EAM (force field) gives L10 FeNi (#123) a lowest optical phonon at the zone centre (negative if imaginary) of 199.9 cm⁻¹.
HSE06 predicts that In2ScYN4 (#99) ((001)-plane biaxial strain: -2%) has a lowest optical phonon at the zone centre (negative if imaginary) of 112.7 cm⁻¹.
N12 predicts that Zn2CdMgO4 (#65) has a lowest optical phonon at the zone centre (negative if imaginary) of -51.43 cm⁻¹, a mean electronic relative permittivity of 4.769 and a long-wavelength refractive index (mean over directions) of 2.184.
r2SCAN+D4 gives AuK2Cs3Sb2 (#166) a lowest optical phonon at the zone centre (negative if imaginary) of 35.94 cm⁻¹, a mean electronic relative permittivity of 6.259 and a long-wavelength refractive index (mean over directions) of 2.502.
HSE06 predicts that VCs2I3F (#71) has a lowest optical phonon at the zone centre (negative if imaginary) of 27.66 cm⁻¹.
r2SCAN+D3(BJ) predicts that Al2Cd2Se5 (#164) has a lowest optical phonon at the zone centre (negative if imaginary) of 34.88 cm⁻¹.
PBEsol predicts that LaP2O4I (P4/mmm) has a lowest optical phonon at the zone centre (negative if imaginary) of -477.3 cm⁻¹.
PET-OMAD-S (machine-learned potential) gives Al2InP3 (#71) (at the lattice parameters of GaAl2P3) a lowest optical phonon at the zone centre (negative if imaginary) of 96.82 cm⁻¹.